DFT results

r2SCAN+U predicts that Cu3CdFe4O12 (Im-3, #204) has an ε_2^inter(3 eV) of 7.3 and an ε_2^inter(5 eV) of 4.0. r²SCAN predicts that Ca2MgRh4P3 (P-4m2, #115) has an elastic shear modulus of 55.6 GPa, a Young modulus of 147 GPa, a Poisson's ratio of 0.32, a ρ of 6.16 g/cc, a bulk modulus B of 136 GPa and an A_U of 0.19. r²SCAN gives MgPd6Sb (P4/mmm, #123) an average Bader charge of Mg of 1.61 e, an average Bader charge of Pd of -0.39 e and an average Bader charge of Sb of 0.72 e. r²SCAN predicts that Ti4Sn2C (I4/mmm) has a colour parameter L* of 73, a colour parameter a* of 1, a CIELAB b* (+ yellow, − blue) of -3 and a metric chroma C*_ab of 3. r²SCAN gives Sc3TeSe (P2_1/m, #11) a d(log moment)/d(log volume) of 1.90 and a bulk modulus B of 68.9 GPa. r²SCAN gives AcScPd2Ga2 (P-3m1) a calculated bandgap energy of 0.00 eV. r²SCAN predicts that Sr2PdCu3Sn4 (P-4m2) has an ε_1 at 633 nm of -9.6 and an imaginary permittivity ε″ at 633 nm of 9.8. r²SCAN predicts that MgTiPd2Sb2 (I-42d, #122) has a Ti–Pd nearest-neighbor distance of 2.64 Å, a Pd–Sb nearest-neighbor distance of 2.67 Å and a Mg–Pd nearest-neighbor distance of 2.76 Å. r2SCAN+rVV10 predicts that C16H20N2OS (P-1, #2) has a ΔE_f of -0.13 eV/atom. r²SCAN gives ScTi3Rh4 (P4/mmm) a Sc-site V_zz of -0.72 ×10²¹ V/m², a quadrupole asymmetry parameter for scandium of 0.00, a Sc quadrupolar coupling constant C_Q (absolute value) of 3.80 MHz, a highest ν_NQR(Sc) of 0.815 MHz, a Rh-site V_zz of -1.95 ×10²¹ V/m² and a quadrupole asymmetry parameter for rhodium of 0.60. r2SCAN+rVV10 predicts that Rb2AgPS4 (P-1, #2) has an elastic stiffness constant C11 of 46.5 GPa, an elastic stiffness constant C12 of 15.6 GPa, an elastic stiffness constant C13 of 12.7 GPa, an elastic stiffness constant C22 of 42.4 GPa, an elastic stiffness constant C23 of 12.9 GPa and an elastic stiffness constant C33 of 37.5 GPa. r²SCAN predicts that VNi12Si3 (P4/mmm) has a plasma energy ħω_p of 2.03 eV, a v_F,rms of 2.39 ×10⁵ m/s, a λ × ρ_0 of 30.0 ×10⁻¹⁶ Ω m², a lowest Drude plasma frequency of 1.25 eV, a Drude plasma energy (maximum over directions) of 2.32 eV and an electrical resistivity times electron mean free path (ρ·λ) for transport along the best axis of 22.7 ×10⁻¹⁶ Ω m². r²SCAN gives Na2Ba2SrAl4F20 (P2_1/c, #14) a hole effective mass at 6° from the normal to the ab plane of 15 m₀ and a valence-band hole effective mass at an angle of 6° to a of 22 m₀. r²SCAN predicts that Ba4PdO (C2/c, #15) has an O-site V_zz of 2.16 ×10²¹ V/m², a quadrupole asymmetry parameter for oxygen of 0.72, an O quadrupolar coupling constant C_Q (absolute value) of 1.34 MHz and a highest ν_NQR(O) of 0.370 MHz. r2SCAN+rVV10 predicts that Tl4GeBr6 (P4/mnc) has a Bader volume averaged over Tl sites of 29.8 Å3, a Bader volume averaged over Ge sites of 17.3 Å3 and a Bader volume averaged over Br sites of 34.3 Å3. r2SCAN+U gives Co3V(PO4)4 (Pm, #6) an elastic stiffness constant C11 of 140 GPa, an elastic stiffness constant C12 of 10.6 GPa, an elastic stiffness constant C13 of 59.5 GPa, an elastic stiffness constant C22 of 146 GPa, an elastic stiffness constant C23 of 8.5 GPa and an elastic stiffness constant C33 of 169 GPa. r²SCAN gives BaPtPuS3 (Cmcm, #63) an electron band mass of 16.00 m₀. r²SCAN predicts that LaPd2Al4Si (P4/nmm) has a density of states at the Fermi level of 0.38 per eV per atom. r2SCAN+rVV10 predicts that Nb2TeSe3 (P3m1) has a saturation magnetisation μ_0M_s of 0.14 T and a degree of spin polarisation at the Fermi energy of -54 %. r²SCAN gives LaCu2In (Pmma, #51) a 5d-projected electron count per La site in the occupied bands of 2.4, a normalized first moment of the occupied La 5d projected density of states about E_F of -2.11 eV, a 4f-projected electron count per La site in the occupied bands of 0.2, a normalized first moment of the occupied La 4f projected density of states about E_F of -1.70 eV, a 3d-projected electron count per Cu site in the occupied bands of 9.7 and a normalized first moment of the occupied Cu 3d projected density of states about E_F of -3.03 eV. r²SCAN predicts that TaCu2Zn (P4mm, #99) has a ΔE_f of 0.01 eV/atom. r²SCAN gives Ba3ZrF10 (Cmcm, #63) an elastic stiffness constant C44 of 28.6 GPa, an elastic stiffness constant C55 of 25.7 GPa and an elastic stiffness constant C66 of 30.0 GPa. r2SCAN+rVV10 gives Ca2LaCu2Ge2 (R-3m) a Ca-site V_zz of 0.17 ×10²¹ V/m², a quadrupole asymmetry parameter for calcium of 0.00, a Ca quadrupolar coupling constant C_Q (absolute value) of 0.164 MHz, a highest ν_NQR(Ca) of 0.035 MHz, a La-site V_zz of -2.52 ×10²¹ V/m² and a quadrupole asymmetry parameter for lanthanum of 0.00. r2SCAN+U predicts that Mn3TiO6 (P1) has a Bader volume averaged over Mn sites of 9.0 Å3, a Bader volume averaged over Ti sites of 6.8 Å3 and a Bader volume averaged over O sites of 12.6 Å3.